First-principles data

Formula & Space group & System & Method & Remark & Surface formation energy [J/m²] \\
\hline
PdAuAg(100) surface & C2 & film thickness 9.2 Å & r²SCAN+SOC & doubtful: it includes the strain energy of another functional's geometry & 1.15 \\
W2Mo13 & P-1 & (010) surface, 12.8 Å film & DFT (PBEsol) & doubtful: a label or description may not fit the structure that was computed & 3.33 \\
fluorite-type PtAl$_2$(311) surface & - & film thickness 7.1 Å & r²SCAN+SOC & doubtful: it includes the strain energy of another functional's geometry & 1.89 \\
ScGe2 & Cmcm & (001) surface, 3.8 Å film & DFT (PBEsol) & - & 1.09 \\
TiGeO4 & I-4m2 & (100) surface, 9.3 Å film & DFT (PBEsol) & - & 0.97 \\
ZrNi$_2$Cu(100) surface & I4/mmm & film thickness 3.8 Å & DFT (r2SCAN) & - & 2.10 \\
Sc$_2$NiAl$_4$Ge$_2$(101) surface & I4/mmm & film thickness 7.8 Å & vdW-DF3-opt1 & doubtful: it includes the strain energy of another functional's geometry & 1.45 \\
VW$_5$Mo$_6$(001) surface & Immm & film thickness 19.9 Å & hybrid DFT (HSE06) & doubtful: it includes the strain energy of another functional's geometry & 3.51 \\
LaNiCu$_2$(001) surface & P-1 & film thickness 18.0 Å & HSE12s & doubtful: it includes the strain energy of another functional's geometry & 1.12 \\
Ca$_2$RhAl$_3$(10-10) surface & P6$_3$/mmc & film thickness 14.4 Å & PET-OMat-S (machine-learned potential) & - & 0.75 \\
monoclinic NiTi(001) surface & - & film thickness 18.6 Å & PET-OMat-S (machine-learned potential) & - & 1.63 \\
Mg5Pt2 & C2/c & (001) surface, 7.5 Å film & hybrid DFT (HSE06) & doubtful: it includes the strain energy of another functional's geometry & 1.25 \\
FeCo$_5$(10-10) surface & P-62m & film thickness 11.1 Å & hybrid DFT (HSE06) & doubtful: it includes the strain energy of another functional's geometry & 1.19 \\
Ti$_4$MoIr$_5$(110) surface & P4/mmm & film thickness 6.1 Å & hybrid DFT (HSE06) & doubtful: it includes the strain energy of another functional's geometry & 2.72 \\
CoPtPdNi(100) surface & I-4m2 & film thickness 5.6 Å & EAM (force field) & - & 2.09 \\
IrPtGe$_2$(010) surface & P2$_1$/m & film thickness 3.7 Å & hybrid DFT (HSE06) & doubtful: it includes the strain energy of another functional's geometry & 1.24 \\
Al2Si2O7 & P21/c & (010) surface, 9.3 Å film & PBEsol+D3(BJ) & doubtful: it includes the strain energy of another functional's geometry & 1.32 \\
CaH2F4 & Fddd & (010) surface, 12.6 Å film & DFT (r2SCAN) & - & 0.49 \\
CaAuCuGe$_2$(100) surface & I-4m2 & film thickness 4.2 Å & HSE03 & doubtful: it includes the strain energy of another functional's geometry & 0.85 \\
B19 MoRh(100) surface & - & film thickness 8.8 Å & DFT (PBEsol) & - & 2.65 \\
NbVMo$_3$(110) surface & Cmcm & film thickness 8.5 Å & SG4 & doubtful: it includes the strain energy of another functional's geometry & 3.26 \\
Mg$_4$IrRh$_3$(10-10) surface & R-3m & film thickness 6.3 Å & r²SCAN+D3(BJ) & doubtful: it includes the strain energy of another functional's geometry & 2.36 \\
CoAgCu$_2$(11-20) surface & R3m & film thickness 3.9 Å & hybrid DFT (HSE06) & doubtful: it includes the strain energy of another functional's geometry & 1.16 \\
Nb$_2$Co$_2$In(100) surface & P4/mbm & film thickness 7.0 Å & DFT (r2SCAN) & - & 2.25 \\